DFT results

| compound | symmetry | system | method | remark | result |
|---|---|---|---|---|---|
| (100)-oriented Pt8Ge surface | I4/mmm | 12.4 Å thick | r²SCAN+SOC | - | work function 5.12 eV |
| GaAl3N3P | Cm | neutral N vacancy (site 6 of 6), 32-atom cell, from the pure elements | r²SCAN+D4 | - | defect formation energy 5.35 eV |
| Ag3In4Sn | P3m1 | neutral In-on-Sn antisite, 32-atom cell, from the pure elements | PET-OMat-S (machine-learned potential) | - | defect formation energy 0.04 eV |
| SnSi4 | C2/m | - | SCAN | - | computed widest gap near the Fermi level 0.463 eV; computed gap between filled and empty levels 0.463 eV |
| In3Ga4PAs6 | Cm | Zn incorporated on the Ga sublattice (site 3 of 4), substituted fraction x = 1/12 | PET-MAD-S 1.6 (machine-learned potential) | - | substitution energy 0.51 eV |
| (111)-oriented Y6Al2O surface | Fm-3m | 21.8 Å thick | DFT (PBEsol) | - | surface energy 1.22 J/m² |
| NbMoWCrN2 | P4mm | - | DFT (PBEsol) | - | net moment 0.27 μB per atom |
| Ge14Sb2Se19 | R3 | far pair | r²SCAN+rVV10 | - | density of states within about 0.4 eV of the Fermi level 0.278 states/eV per atom |
| Sc2HfRu3 | P4/mmm | neutral Sc vacancy, relative to the pure elements, supercell of 24 atoms | r²SCAN+SOC | - | defect formation energy 5.38 eV |
| MoMn2B4 | Immm | neutral B vacancy (9-fold site), relative to the pure elements, supercell of 35 atoms | r²SCAN+rVV10 | doubtful: it includes the strain energy of another functional's geometry | defect formation energy 1.26 eV |
| Bi3InSe6 | Cmc21 | Ga incorporated on the In sublattice, substituted fraction x = 1/4 | HSE06 hybrid DFT | - | substitution energy -0.14 eV |
| K2MgGeSe4 | - | thin (100)-oriented layer, thickness t ≈ 12 Å (ordered-cell indices) | HSE06 hybrid DFT | - | electron affinity 3.34 eV |
| Cd3Zn3S4Se2 | P-4m2 | neutral Zn vacancy (next to 4 S), relative to the pure elements, supercell of 24 atoms | DFT (PBEsol) | doubtful | defect formation energy 4.04 eV |
| PbSn2HgTe4 | P2/m | neutral Te-on-Sn antisite defect (site 1 of 2), 32-atom simulation cell | r2SCAN meta-GGA | - | density of states within about 0.4 eV of the Fermi level 0.318 states/eV per atom |
| LaInF6 | Fm-3m | S incorporated on the F sublattice, substituted fraction x = 1/24 | r2SCAN meta-GGA | - | substitution energy 4.94 eV |
| CsAuClF2 | C2/m | - | DFT (PBEsol) | - | elastic Debye temperature 92.02 K |
| (010)-oriented Al2B2N3As surface | Cm | 6.6 Å thick | HSE06 hybrid DFT | - | computed smallest direct gap 1.784 eV |
| Fe4Co3 | - | thin (001)-oriented layer, film thickness ~10 Å, {100}-oriented with respect to the parent cubic axes, Cr in place of the outermost Fe | WC | - | density of states within about 0.2 eV of the Fermi level 1.121 states/eV per atom; spin polarisation near the Fermi level 36.54 %; largest spin moment on one atom 2.761 μB |
| Mg3ZrPt2 | Pmc21 | - | DFT (PBEsol) | - | elastic Debye temperature 229.8 K |
| CoCu7Pd | Imm2 | - | MACE-MPA-0 (machine-learned potential) | - | volume 12.4 Å³ per atom |
| ZrTiWSi2 | Cmmm | - | r2SCAN meta-GGA | - | volume 15.9 Å³ per atom |
| Mg2CdZn2Te5 | I-4m2 | Sb incorporated on the Mg sublattice, substituted fraction x = 1/6 | HSE06 hybrid DFT | - | net spin moment of the cell 1 μB; largest spin moment on one atom 0.429 μB |
| (100)-oriented YRh2Sn surface | I4/mmm | 4.5 Å thick | DFT (PBEsol) | - | computed band gap 0.00 eV |
| La3In2Ga | P-3m1 | - | r²SCAN+SOC | - | density of states within about 0.2 eV of the Fermi level 0.462 states/eV per atom |
| Zr2NbSi2 | P4/mbm | neutral Nb-on-Zr antisite defect, relative to the pure elements, supercell of 30 atoms | r2SCAN meta-GGA | - | defect formation energy 0.52 eV |
| GaAl3As3Sb | P3m1 | - | HSE06 hybrid DFT | - | computed band gap 0.89 eV |
| Li2ZnSi | F-43m | - | GW (G0W0 from r²SCAN) | - | computed widest gap near the Fermi level 0.512 eV; computed gap between filled and empty levels 0.512 eV |
| Ba2MnReO6 | I4/mmm | neutral Ba vacancy, 30-atom simulation cell | DFT (PBEsol) | - | density of states within about 0.4 eV of the Fermi level 0.344 states/eV per atom; spin polarisation near the Fermi level -10.92 %; net spin moment of the cell 12.27 μB; largest spin moment on one atom 3.862 μB |
| Mn4FeNi15 | P4/mmm | Co incorporated on the Ni sublattice (site 4 of 6), 6.67% Co substitution | HSE06 hybrid DFT | doubtful: the cell isn't fully relaxed | density of states within about 0.4 eV of the Fermi level 0.237 states/eV per atom; spin polarisation near the Fermi level -3.07 %; net spin moment of the cell 31.29 μB; largest spin moment on one atom 3.974 μB |
| Zr2PtGe2 | C2/m | - | DFT-LDA | - | density of states within about 0.4 eV of the Fermi level 0.483 states/eV per atom |
| (100)-oriented Ag2ClBr surface | Fmm2 | 11.2 Å thick | r2SCAN meta-GGA | - | surface energy 0.10 J/m² |
| K2In2IBr5 | P1 | - | r2SCAN meta-GGA | - | volume 37.8 Å³ per atom |